ωB97M-V/SMD//B3LYP-D4 with 12 explicit outer waters gives the reaction [Pb(NH₃)(H₂O)₅]²⁺ + NH₃ ⇌ [Pb(NH₃)₂(H₂O)₂]²⁺ + 3 H₂O in aqueous solution (remark: this method missed its lab check; the method's mean absolute error on like measurements is 1.8 log units) a log10 of the complex formation constant at 25 °C of 1.7 and a standard Gibbs free energy change for the reaction at 25 °C of -9.8 kJ/mol. r²SCAN predicts that a Li substitutional on W in WC (tungsten monocarbide) [P6̄m2] has a QTAIM atomic charge q(Li) of 0.85 e, a magnetic moment on the Li atom of 0.0 μB, a relaxation volume of -0.8 Å3, a shortest lithium-carbon distance of 2.29 Å and a shortest lithium-tungsten distance of 2.77 Å. LAK + Boltzmann transport with a constant relaxation time gives α-zirconium monosilicide [Pnma] (r2SCAN structure, axes b < c < a) (remark: the same calculation in r2SCAN missed its lab check on Hall coefficients for a constant mean free path; a component's sign depends on the scattering that is assumed) an ordinary RH (B ∥ a, B → 0, 295 K) of -13.5 ×10⁻¹⁰ m³/C, a low-field ordinary Hall constant at 295 K for a field applied along the b direction (positive if hole-like) of -27.5 ×10⁻¹⁰ m³/C, an ordinary weak-field Hall coefficient at 295 K with the field along the c axis (negative for electron-like carriers) of -9.44 ×10⁻¹⁰ m³/C and an orientationally averaged weak-field ordinary Hall coefficient at 295 K of -16.8 ×10⁻¹⁰ m³/C. DD-r²SCAN predicts that Li on Al's site in alpha-Al2O3 [R-3c] (in its lowest form at each charge) (remark: not checked against measurements) has a relaxation volume ΔV_rel of the 0 charge state of 3.5 Å3, a slope of the defect formation energy versus biaxial strain in the (001) plane (tensile positive) for charge state 0 of -157 meV/%, a rate of change of the formation energy with uniaxial-stress tensile strain along [100], q = 0, lowest value over orientations of -90 meV/% and a strain sensitivity of the defect formation energy under [100] uniaxial tensile stress, signed maximum over orientations (q = 0) of -13 meV/%. r²SCAN gives substitutional N on the O site in amorphous In-Zn-O (In:Zn = 1:3) (at an O site originally bonded to Zn at 1.95 Å, Zn at 1.98 Å, Zn at 2.01 Å, In at 2.22 Å) (remark: a learned potential made the glass; not checked against measurements, and a related check on crystals missed; one site in one model) an energy of reaction of ½N₂ with the oxygen vacancy of charge 0 to give a filled site of charge -1 (Fermi level at the bottom of the conduction band, negative if energetically favourable) of -0.31 eV and an energy of reaction of ½N₂ with the oxygen vacancy of charge +2 to give a filled site of charge -1 (Fermi level at the bottom of the conduction band, negative if energetically favourable) of -0.78 eV. HSE predicts that a complex of H in an interstitial position and a C substitutional on Si in beta-trisilicon tetranitride (net spin 0 μB at charge +1 and 1 μB at charge 0) (remark: one charge is never the lowest (negative U); such energies were too low in their lab check) has a photon energy of vertical emission on electron capture at charge +1, if radiative of 1.81 eV, a vertical photoionization energy for electron emission from charge state 0 of 4.01 eV, a vertical emission energy for radiative hole capture at charge state 0 of 1.76 eV and a vertical valence-band-to-defect transition energy, initial charge +1 of 3.96 eV. RPBE//r²SCAN+rVV10 gives the reaction PH3(g) → PH2* + H* (dissociative adsorption; PH2 goes to the Si atom and H to the As atom) at the two atoms of one dimer (bare Si and bare As) on clean Si(001)-(2×1) (2.36 nm² cell) (remark: r2SCAN+rVV10 missed its lab check on barriers; a higher saddle may lie on the way; the adsorbed state is at another site) a forward reaction barrier from the adsorbed state of 1.20 eV. r²SCAN + T-matrix and Boltzmann transport predicts that Cu in an interstitial position in bixbyite indium sesquioxide (charge +1, no free-carrier scattering, 1e20 defects/cm³) (remark: this method missed its lab check on dopants that give free carriers; the defect's scattering is probably a little low; rough, as an atom is too loosely held to be harmonic) has a kL (T = 200 K) of 10.1 W/m·K, a kL (T = 400 K) of 6.07 W/m·K and a kL (T = 600 K) of 4.57 W/m·K. LAK + Boltzmann transport with a constant mean free path gives LuPt2Si [Pnma] (r2SCAN structure, axes c < b < a) (remark: the same calculation in r2SCAN missed its lab check) an ordinary RH (B ∥ a, B → 0, 295 K) of -2.23 ×10⁻¹⁰ m³/C, a low-field ordinary Hall constant at 295 K for a field applied along the b direction (positive if hole-like) of -6.07 ×10⁻¹⁰ m³/C, an ordinary weak-field Hall coefficient at 295 K with the field along the c axis (negative for electron-like carriers) of -1.35 ×10⁻¹⁰ m³/C and an orientationally averaged weak-field ordinary Hall coefficient at 295 K of -3.22 ×10⁻¹⁰ m³/C. r²SCAN ΔSCF on HSE06 geometries gives a Si atom (bonded to 1 O at 1.64 Å and 3 Si at 2.33 to 2.44 Å; 0.6 Å into the Si from the Si/SiO2 interface at the channel's lower face) in a stack of ZrO2/SiO2 on Si(001) (remark: atoms' shifts narrowly missed their lab check; one small model of the interface; the frozen core made Si's shifts 12% too large in test molecules) a Si 2p binding energy shift relative to the average inside the Si layer of 0.99 eV. HSE06-D3(BJ)//r²SCAN+rVV10 predicts that the reaction Al* + 3 F* + 2 Hacac(g) → Al vacancy + AlF(acac)2(g) + 2 HF(g) at a top Al atom (originally bonded to 5 F) on α-AlF₃(112̄0) (1.39 nm² cell) (remark: r2SCAN+rVV10 missed its lab check on which materials etch) has a ΔE_overall per atom removed of 2.81 eV. PBE0-D3(BJ)/SMD//B3LYP-D4 with no outer waters gives the aqueous conversion of [Hg(OH)2(H2O)] (T-shaped, singlet) to [Hg(OH)2] (linear, singlet) (balanced by liquid water) (remark: not checked against measurements) a standard Gibbs free energy change at 25 °C of -10.5 kJ/mol. LC-ωPBE-D3(BJ)/SMD//B3LYP-D4 with no outer waters predicts that the aqueous equilibrium [Ru(C2H3O2)(H2O)5]²⁺ + C2H3O2⁻ ⇌ [Ru(C2H3O2)2(H2O)4]⁺ + H2O (ligand, in any protonation state: acetate) (remark: the same calculation in ωB97M-V/SMD missed its lab check; the method's mean absolute error on like measurements is 8.8 log units) has a log10 of the complex formation constant at 25 °C of 12.2. PBEsol (partly with r²SCAN force constants) + T-matrix and Boltzmann transport gives H in an interstitial position in c-boron nitride (charge +1, no free-carrier scattering, 1e20 defects/cm³) (remark: the same calculation in r2SCAN missed its lab check on dopants that give free carriers; the defect's scattering is probably a little low; from a small supercell, whose images affect the defect strongly; rough, as an atom is too loosely held to be harmonic) an average phonon-defect scattering rate at 3 THz of 0.53 ns⁻¹, an average phonon-defect scattering rate at 4 THz of 2.5 ns⁻¹, an average phonon-defect scattering rate at 6 THz of 88 ns⁻¹, an average phonon-defect scattering rate at 8 THz of 87 ns⁻¹, an average phonon-defect scattering rate at 12 THz of 79 ns⁻¹ and an average phonon-defect scattering rate at 16 THz of 45 ns⁻¹. transition-state theory on ωB97M-V//r²SCAN+rVV10 predicts that the reaction HfCp(NMe2)3 → Hf(C5H5)(NMe2)2* + NMe2* (opening one of the surface's Si-O bonds; HfCp(NMe2)3 = (cyclopentadienyl)tris(dimethylamido)hafnium) on dried amorphous SiO2, with strained, exposed Si and 1.4 free OH per nm² (1.45 nm² cell, gas at 10 Pa) (remark: r2SCAN+rVV10 missed its lab check on sticking probabilities; a lower path may exist; an unconfirmed saddle; one patch of a glass that a learned potential made; the slab has a lower form; with estimated vibrations) has a log10 of the reverse rate constant in s⁻¹ at 250 °C of -1.1 and a log10 of the reaction probability at 250 °C of 0.0. ωB97X-D3(BJ) predicts that gaseous ZnMeI⁻ (doublet, anion of: iodo(methyl)zinc) has a Zn–C distance of 2.035 Å, a Zn–I distance of 2.671 Å and a θ_C-Zn-I of 115 °. r²SCAN+rVV10 gives tetrakis(dimethylamido)hafnium adsorbed on a full inhibitor layer of 3-hexyne (bound by hexyne → C6H9* + ½ H2; 2.8 per nm²), less one molecule per cell, on bare TiN(100) surface (1.78 nm² cell) (remark: not checked against measurements; its electronic state is in doubt) an energy change on adsorption of the intact molecule (negative if bound) of -1.05 eV. LAK + Landauer transport predicts that Ni_Ru substitution at the Σ3 (111)[11̄0] STGB in CsCl-type RuAl (3.24 solute atoms per nm²) (remark: the same calculation in r2SCAN missed its lab check on pure metals' clean boundaries; the solute hardly binds there; the solute's site lies off the boundary plane; may not be converged) has a solute-induced increase in specific grain boundary resistance of -0.27 fΩ m², a specific resistance of 1.26 fΩ m², a ⟨R⟩, average electron reflection probability of 63.6 % and a G/A (Landauer) of 0.5060 ×10¹⁵ S/m². r²SCAN+rVV10 predicts that the reaction Si-O + H2O → Si-OH + H-O of one molecule with one Si-O bond in B/P co-doped amorphous silica (3 B and 2 P per 14 Si, Si₂₈B₆P₄O₇₅ supercell) (mean over 3 typical bonds) (remark: this method missed its lab check on reaction energies; the glass is a bond-switching model) has an E(product) − E(empty glass) − E(free molecule) of 0.23 eV. rev-vdW-DF2 gives HiPr-amd adsorbed on Co(0001) (HiPr-amd: N,N'-diisopropylacetamidine) a minimum adsorbate–surface C–Co distance of 2.00 Å, a minimum adsorbate–surface N–Co distance of 1.97 Å, a longest C-C bond length in the adsorbate of 1.53 Å and a maximum C–N bond distance in the adsorbate of 1.51 Å. LAK on r²SCAN geometries gives an O atom (bonded to 3 Ga at 1.86 to 1.92 Å) (the 3rd highest in coupling of 3 such) in amorphous Ga-Zn oxide (Ga:Zn = 5:1) (defect-free, quenched sample 2) (remark: such values missed their lab check; a learned potential made the glass) a ¹⁷O quadrupolar coupling constant C_Q of 4.73 MHz. PBE0-D3(BJ) gives the gas-phase reaction ZnEt2(thf) → ZnEt2 + THF (thf: tetrahydrofuran) a d(Zn-O) to the leaving ligand in the reactant of 2.436 Å, a sum of Wiberg-Mayer bond orders to the leaving ligand of 0.05, an inverse compliance constant of the breaking bond of 14 N/m, a Σq_Bader over the atoms of the leaving ligand, reactant state of 0.02 e and an electronic dissociation energy to unrelaxed fragments of 40 kJ/mol. RPBE//r²SCAN+rVV10 predicts that the reaction C5H13O2Si* + H2O → C5H14O3Si + H* at a full inhibitor layer of trimethoxy(propyl)silane (bound by Si(nPr)(OMe)3 → SiC5H13O2* + CH2O* + ½ H2; 2.0 per nm²) on clean Mo(110) (1.54 nm² cell) (remark: r2SCAN+rVV10 missed its lab check on layers' densities and losses; a higher saddle may lie on the way; a lower path may exist) has a transition-state energy relative to the adsorbed state of 1.97 eV and a transition-state energy relative to the separated reactants of 2.38 eV. HISS predicts that As on O's site in β-Ga2O3 [C2/m] (on the O site with 4 Ga neighbours at a mean 2.01 Å, net spin 0 μB at charge +3 and 1 μB at charge +2, in a metastable form at charge +2) (remark: it has rearranged away from the named sites; one charge is never the lowest (negative U); this method missed its lab check) has an ε(3+/2+) − Ev of 4.23 eV and an Ec − ε(3+/2+) of 1.17 eV. r²SCAN gives an extra Al atom in fluorosilicate glass (SiOF) with 7% F (charge 0, mean over cells) (remark: not checked against measurements; the glass is a bond-switching model; charge or spin leaves the guest in some cells) an Em for migration 10 Å away from the lowest-energy site of 2.71 eV. r²SCAN with semicore states predicts that an In atom (bonded to 6 O at 2.18 to 2.44 Å) in a-InGaO (In:Ga = 1:2) (defect-free, quenched sample 2) (remark: such values missed their lab check, which had only other elements; a learned potential made the glass) has an indium-115 quadrupolar coupling C_Q of 192 MHz. CCSD(T)//ωB97X-D3(BJ) predicts that the loss of CO from RuBr₂(CO)₂ to give RuBr₂(CO) in the gas phase (remark: not checked against measurements) has a dissociation energy at 0 K of 1.69 eV. r²SCAN+rVV10 predicts that AlN:Gd (8.33 cat%), layered hexagonal structure with the layers fixed flat (clamped to the wurtzite phase's (0001) plane at -1% biaxial strain, one quasi-random Al44Gd4N48 cell) has a V/N_cation of 19.74 Å3, a c/a ratio of 1.477 and a σin-plane, mean (+ tensile, − compressive) of -36.3 GPa. rev-vdW-DF2//r²SCAN+rVV10 gives initially bare CoSi2(111), ending in a Si-Co-Si trilayer, after adsorbing 8.2 F per nm² (1.10 nm² cell) a work function of 6.89 eV and a Φ(modified) − Φ(unmodified) of 1.59 eV. rev-vdW-DF2 predicts that the reaction Ru(dmbd)(CO)3* → Ru(dmbd)(CO)2* + CO* on Ru(10-11) (dmbd: 2,3-dimethylbutadiene) (remark: this method puts whole depositions too far uphill) has a ΔE_rxn (species adsorbed separately) of -0.62 eV. PBE0-D3(BJ)//ωB97X-D3(BJ) predicts that the gas-phase dissociation HfEtCl3 → HfCl3 + C2H5 (remark: not checked against measurements) has a dissociation energy at 0 K of 3.09 eV. r²SCAN gives F in an interstitial position in zincblende SiGe [F4̄3m] (an ordered alloy, charge +1) (remark: such values missed their lab check; metastable, as the same atoms form a lower defect; one k-point can split like atoms by about 0.3 eV; the frozen core may make Si's shifts 10 to 20% too large) a Si 2p XPS binding energy shift from the pristine host (initial-state approximation, one atom 1.7 Å away from the defect center) of 1.13 eV, a Si 2p core-electron binding energy shift ΔCEBE referenced to defect-free bulk (initial-state model, mean of 2 atoms at a distance of 3.2 Å from the defect centre) of 0.30 eV, a Si 2p XPS binding energy shift from the pristine host (initial-state approximation, one atom 3.3 Å away from the defect center) of 0.32 eV, a Si 2p core-electron binding energy shift ΔCEBE referenced to defect-free bulk (initial-state model, mean of 2 atoms at a distance of 4.0 Å from the defect centre) of 0.29 eV and a Si 2p core-electron binding energy shift ΔCEBE referenced to defect-free bulk (initial-state model, mean of 2 atoms at a distance of 4.1 Å from the defect centre) of 0.29 eV.